DFT results

sulvanite-type Cu$_{3}$VSe$_{4}$ / r2SCAN+rVV10 / mean atomic volume: 21 Å³/atom